DFT results

At the r2SCAN + SOC level, rhombohedral Na<sub>2</sub>Pb(CO<sub>3</sub>)<sub>2</sub> (space group R-3) shows a SOC-induced valence-band spin splitting of 0.00 meV, a linear-in-k valence-band spin-splitting parameter of 0.00 eV Å, a conduction-band spin splitting Δ<sub>c</sub> of 0.00 meV and a coefficient α of the linear-in-k spin splitting in the conduction band of 0.00 eV Å. At the r2SCAN+rVV10 level, orthorhombic barium tin arsenide (Ba<sub>5</sub>Sn<sub>2</sub>As<sub>6</sub>) (space group Pbam) shows a mean atoms-in-molecules (AIM) basin volume for Ba of 28.4 Å^3, a mean atoms-in-molecules (AIM) basin volume for Sn of 25.5 Å^3 and a mean atoms-in-molecules (AIM) basin volume for As of 38.3 Å^3. At the r2SCAN+rVV10 level, In2SnSbTe4 (space group P2/m) shows a 5s-projected local density of states at the Fermi level per eV per tellurium atom of 0.026 and a 5p-projected local density of states at the Fermi level per eV per tellurium atom of 0.27. At the r²SCAN level, tetragonal Ag-Au-Bi compound AgAuBi (space group P4/nmm) shows a density of electronic states at ε<sub>F</sub> of 0.39 per eV per atom. At the r2SCAN+rVV10 level, B8P4Br6 (space group P-1) shows an average partial charge on boron by Bader partitioning of 0.47 e, an average partial charge on phosphorus by Bader partitioning of -0.04 e and an average partial charge on bromine by Bader partitioning of -0.60 e. According to r²SCAN, SrReN3 (space group C2/c) has a mean atoms-in-molecules (AIM) basin volume for Sr of 17.5 Å^3, a mean atoms-in-molecules (AIM) basin volume for Re of 13.4 Å^3 and a mean atoms-in-molecules (AIM) basin volume for N of 17.9 Å^3. According to r²SCAN, orthorhombic Y-Ag-Al compound Y<sub>6</sub>Ag<sub>2</sub>Al (space group Immm) has a plasma frequency of 1.63 eV, a Fermi velocity v<sub>F</sub> (rms) of 1.83 ×10⁵ m/s, a resistivity–mean free path product (ρλ) of 37.2 ×10⁻¹⁶ Ω m², a minimum plasma frequency of 1.52 eV, a maximum Drude plasma frequency of 1.80 eV and a product of bulk resistivity and mean free path (ρ<sub>0λ</sub>) along the optimal axis of 32.2 ×10⁻¹⁶ Ω m². According to r2SCAN+U, monoclinic strontium silver iron fluoride (SrAg<sub>2</sub>FeF<sub>8</sub>) (space group P2/m) has a T<sub>N</sub> of 15 K, a magnetic ordering temperature in the mean-field approximation of 263 K, a θ<sub>CW</sub> of -1.9 K and a magnon bandwidth W of 557 meV.